Simulation summary

## wet chemical oxidation of the Ge-Si bond in SiGe (cluster model GeH2(SiH3)-SiH3) by HO2⁻ in water, 3 further explicit waters, etchant at 1 mol/L, multistep oxidation
LC-ωPBE-D3(BJ)/SMD//B3LYP-D4 results
remark: this method missed its lab check; the change with temperature is unreliable; ωB97M-V's barriers for Ge and SiGe are far above those from measured etch rates
decadic logarithm of the Eyring–Polanyi rate per bond in s⁻¹ at 80 °C with etchant at 1 mol dm⁻³: 1.4

## Si nitride Si-N scission by HF (Si(OH)3-N(SiH3)2 cluster, aqueous phase), 3 further explicit waters, etchant at 1 mol/L, associative path
ωB97M-V/C-PCM//B3LYP-D4 results
remark: this method missed its lab check; the change with temperature is unreliable; ωB97M-V's Si-N barriers are far below those from measured etch rates
decadic logarithm of the Eyring–Polanyi rate per bond in s⁻¹ at 80 °C with etchant at 1 mol dm⁻³: -0.1

## Si–N bond-breaking reaction of Si(OH)3-NH2 (a cluster representing silicon nitride) with HF and HCl in water, 3 further explicit waters, etchant at 1 mol/L, its parts already together, associative path
r²SCAN-D4/SMD//B3LYP-D4 results
remark: this method missed its lab check; the change with temperature is unreliable; ωB97M-V's Si-N barriers are far below those from measured etch rates
log10 of the per-bond transition state theory rate in s⁻¹ at 80 °C with 1 M preformed etchant complex: 10.3

## Zr–O bond cleavage in Zr(OH)3-OZr(OH)3 (a cluster model of ZrO2) by H2SO4 in aqueous solution, 3 further explicit waters, etchant at 1 mol/L, its parts already together, a path on which the metal first binds the new group
LC-ωPBE-D3(BJ)/SMD//B3LYP-D4 results
remark: this method missed its lab check; the change with temperature is unreliable; the metal has fewer neighbors than in many solids, so may react far more easily than its film; the metal may hold too few waters; ωB97M-V's barriers on metals are below measured ones; forms with a further bridge, which can be much lower, were left out
log10 of the per-bond transition state theory rate in s⁻¹ at 80 °C with 1 M preformed etchant complex: 5.6
log10 of the per-bond transition state theory rate in s⁻¹ at 160 °C with 1 M preformed etchant complex: 7.0

## NH2O⁻-mediated Si–N bond breaking in the Si(OH)3-NHSiH3 cluster model of silicon nitride in water, 3 further explicit waters, etchant at 1 mol/L, associative path
ωB97M-V/C-PCM//B3LYP-D4 results
remark: this method missed its lab check; the change with temperature is unreliable; ωB97M-V's Si-N barriers are far below those from measured etch rates
decadic logarithm of the Eyring–Polanyi rate per bond in s⁻¹ at 80 °C with etchant at 1 mol dm⁻³: 3.7

## aqueous cleavage of the Sn-O bond of Sn(CH3)(OH)2-OSn(OH)2CH3 (a cluster model of a tin-oxo resist) by F⁻, 3 further explicit waters, etchant at 1 mol/L, a path on which the metal first binds the new group
LC-ωPBE-D3(BJ)/SMD//B3LYP-D4 results
remark: this method missed its lab check; the change with temperature is unreliable; the metal has fewer neighbors than in many solids, so may react far more easily than its film; the metal may hold too few waters; ωB97M-V's barriers on metals are below measured ones; forms with a further bridge, which can be much lower, were left out
decadic logarithm of the Eyring–Polanyi rate per bond in s⁻¹ at 80 °C with etchant at 1 mol dm⁻³: 7.3

## Ge(GeH3)2(SiH3)-H + OH⁻ (aqueous Ge-H cleavage, SiGe cluster model), 3 further explicit waters, etchant at 1 mol/L, direct path with no adduct
LC-ωPBE-D3(BJ)/SMD//B3LYP-D4 results
remark: this method missed its lab check; the change with temperature is unreliable; ωB97M-V's barriers for Ge and SiGe are far above those from measured etch rates
decadic logarithm of the Eyring–Polanyi rate per bond in s⁻¹ at 80 °C with etchant at 1 mol dm⁻³: -8.0

## the aqueous cleavage of the Si-N bond of Si(CH3)(OH)2-NHSiH3 (a cluster model of SiCN) by OH⁻, 3 further explicit waters, etchant at 1 mol/L, associative path
DLPNO-CCSD(T)/CBS//B3LYP-D4 plus ωB97M-V/SMD solvation results
remark: this method missed its lab check; the change with temperature is unreliable; ωB97M-V's Si-N barriers are far below those from measured etch rates
decadic logarithm of the Eyring–Polanyi rate per bond in s⁻¹ at 80 °C with etchant at 1 mol dm⁻³: 0.6